DFT results

crystal  symmetry  theory  atomic volume [A^3/atom]
Ag₂IrZn₆  C2/m  DFT-r2SCAN  14.5